Computed values

According to GGA-PBEsol, LiLa2CuO2S2 (P-4m2) has a compression modulus of 84 GPa.
According to PET-MAD-S 1.6 (machine-learned potential), ScTi3Bi2P2 (P3m1) has a compression modulus of 96 GPa.
According to MACE-MPA-0 (machine-learned potential), Ca4Al2Ge2AsP (Pm) has a compression modulus of 46 GPa.
At the PET-OMat-S (machine-learned potential) level, FeCoPtNi (Pmmm) shows a compression modulus of 178 GPa.
According to PET-OMat-S (machine-learned potential), Au3NbS3Se (R3m) (on the lattice of Ag3NbS3Se) has a compression modulus of 30 GPa.
According to EAM (force field), FeCo2Pt4Ni (P2/m) has a compression modulus of 224 GPa.
According to PET-OMat-S (machine-learned potential), ScPt5As (P4/mmm) (on the lattice of YPt5As) has a compression modulus of 140 GPa.
According to HSE06+D3, HfSe2 (R-3m) has a compression modulus of 27 GPa.
According to PET-OMAD-S (machine-learned potential), Pd2Ge3 (P63/mmc) has a compression modulus of 117 GPa.
At the r²SCAN level, HgCu8 (I4/mmm) shows a compression modulus of 148 GPa.
According to PET-OMat-S (machine-learned potential), Pt5FeZn4 (P4/mmm) has a compression modulus of 176 GPa.
According to PET-MAD-S 1.6 (machine-learned potential), Pb8S5SeTe2 (P2/m) has a compression modulus of 50 GPa.
According to MACE-MPA-0 (machine-learned potential), Pt7Al (Fm-3m) has a compression modulus of 251 GPa.
According to r²SCAN, MgLaNi2P2 (P-3m1) has a compression modulus of 114 GPa.
According to GGA-PBEsol, Ce2S2Te (P-3m1) has a compression modulus of 57 GPa.
At the GGA-PBEsol level, V2CrIr9 (P4/mmm) shows a compression modulus of 351 GPa.
At the rVV10 level, Al2Te2ClBr (Cm) shows a compression modulus of 15 GPa.
At the PET-OMat-S (machine-learned potential) level, TaPdCuIn (F-43m) shows a compression modulus of 150 GPa.
At the r²SCAN level, ZnIn2SnN4 (Pm) shows a compression modulus of 141 GPa.
According to GGA-PBEsol, La4TaAs2Te (P2/m) has a compression modulus of 63 GPa.
At the MACE-MPA-0 (machine-learned potential) level, CoPtNi4 (C2/m) shows a compression modulus of 219 GPa.
According to GGA-PBEsol, Ag7Al (Fm-3m) has a compression modulus of 121 GPa.
At the MACE-MPA-0 (machine-learned potential) level, Zr2Ni3Si4 (P-3m1) shows a compression modulus of 125 GPa.
At the GGA-PBEsol level, NbPd2Au (R-3m) shows a compression modulus of 187 GPa.
At the vdW-DF2 level, Al4N3P (Amm2) shows a compression modulus of 132 GPa.
At the GGA-PBEsol level, Au4Ag4Ge (I4/mmm) shows a compression modulus of 135 GPa.
At the GGA-PBEsol level, SrCa3Au4 (P3m1) shows a compression modulus of 29 GPa.
At the r²SCAN level, BeAl2SiN4 (I-42m) shows a compression modulus of 220 GPa.
At the GGA-PBEsol level, TiRu3 (I4/mmm) (on the lattice of TiAl3) shows a compression modulus of 151 GPa.
According to SOGGA, KBaSb (F-43m) has a compression modulus of 21 GPa.
According to r²SCAN, B2AsSb (R3m) (on the lattice of B2PSb) has a compression modulus of 156 GPa.
At the GGA-PBEsol level, CoGaGe (P4/nmm) shows a compression modulus of 136 GPa.